Calculated properties

According to r²SCAN+rVV10, a t-HfO$_2$ (001) slab in vacuum (P42/nmc, 6 cation layers) (Miller indices refer to a 3.6 × 3.6 × 5.2 Å cell, 2 O per 25 Å² cell on each surface replaced by 2 F each) (remark: not checked against measurements; it may have no barrier to the lower form; only metastable) has a cation interlayer relaxation Δd_1,2 vs. bulk (counted from the surface inward, top and bottom averaged) of 7.1 %, a cation interlayer relaxation Δd_2,3 vs. bulk (counted from the surface inward, top and bottom averaged) of -1.9 % and a cation interlayer relaxation Δd_3,4 vs. bulk (counted from the surface inward, top and bottom averaged) of -1.7 %.
According to PBEsol + non-self-consistent spin-orbit coupling on rescaled r²SCAN geometries, a free-standing 1.08 nm thick (111) film of rhodium silicide (RhSi) (No. 198) (asymmetric slab of 16 atomic layers, Rh-terminated top surface cut 0.81 Å above the next Si layer, T = 300 K, transport along [1-21]) (remark: not checked against measurements) has a Sharvin conductance per unit width with E$_F$ shifted by -0.2 eV of 2.75 G₀/nm, a Sharvin conductance per unit width with E$_F$ shifted by -0.1 eV of 3.24 G₀/nm, a Sharvin conductance per unit width with E$_F$ shifted by +0.1 eV of 1.82 G₀/nm and a Sharvin conductance per unit width with E$_F$ shifted by +0.2 eV of 1.25 G₀/nm.
At the transition-state theory on HSE06-D3(BJ)//r²SCAN+rVV10 level, the reaction Si(OH)(OtBu)3 → C12H27O4Si* + H* (by O-H scission, opening one of the surface's Si-N bonds; Si(OH)(OtBu)3 = tris(tert-butoxy)(hydroxy)silane) on NH$_2$/NH-terminated amorphous Si$_3$N$_4$ (4.3 NH$_2$/nm², 4.3 NH/nm²) (1.16 nm² surface unit cell, gas-phase pressure of 10 Pa) (remark: r2SCAN+rVV10 missed its lab check on sticking probabilities; a lower path may exist; crowded by its periodic images; its edge-sharing tetrahedra may be unusually reactive; one patch of a glass that a learned potential made; the product can fall back, so it assumes a further step that takes 1 s; the slab has a lower form) shows a log₁₀ of the net reaction rate per surface site (s⁻¹) at 150 °C, side reactions ignored of 1.1, a log₁₀ of the net reaction rate per surface site (s⁻¹) at 250 °C, side reactions ignored of 1.0, a log₁₀ of the net reaction rate per surface site (s⁻¹) at 350 °C, side reactions ignored of -1.7 and a log₁₀ of the net reaction rate per surface site (s⁻¹) at 450 °C, side reactions ignored of -3.7.
According to r²SCAN+rVV10, a 3-atom gold nucleus on the clean ZrN(100) surface (lowest-energy structure found, unreacted with the surface) (remark: this method missed its lab check; the program warned about an electronic state) has an E$_{detach}$ (one atom to an isolated adatom) of 0.08 eV.
According to PBE0-D3(BJ)//ωB97X-D3(BJ), the gas-phase dissociative electron attachment e⁻ + EtNH2 → NH2CH2CH2 + H⁻ (parent molecule: ethylamine) (remark: not checked against measurements) has a minimum energy thermochemically required for the reaction at 0 K of 3.57 eV.
At the one-shot HSE06 on r²SCAN+rVV10 orbitals and geometries level, a slab model of the orthorhombic Pca21 HfO$_2$ (100) surface (free-standing, 6 cation layers) (polar axis c, 1×2 cell, bare, doped with 1 Al for Hf and 1 interstitial H per 51 Å² cell, dopants in the outermost cation layer) (remark: not checked against measurements; the doped film is only metastable; the k-mesh can miss a band edge) shows an ionization energy of the surface near the dopants of 8.31 eV, an energy from the valence band maximum to the vacuum level at the far face of 8.45 eV, an electron affinity χ on the dopant side of 2.76 eV, an E$_{vac}$ − E$_{CBM}$ at the far surface of 2.89 eV and a calculated electronic band gap (counting any surface states) of 5.56 eV.
At the LAK on r²SCAN geometries level, an O atom (bonded to 2 In and 1 Ga; 2.69 Å from the defect) at an O vacancy holding two H (charge +2; as one H on metal and a hydroxyl; the missing O was bonded to 2 In and 2 Zn; nearest metals Zn at 1.9 Å, In at 2.2 Å, In at 2.2 Å, Zn at 2.6 Å and Zn at 3.5 Å) in amorphous phase of In-Ga-Zn-O with 2:1:1 cation stoichiometry (remark: such values missed their lab check; a learned potential made the glass) shows a ¹⁷O C_Q of 4.58 MHz.
At the ωB97M-V//ωB97X-D3(BJ) level, the gas-phase dissociation MoO2MeCl⁺ (rearranged) → MoO2Me + Cl⁺ (remark: not checked against measurements) shows a dissociation energy (T = 0 K) of 8.17 eV.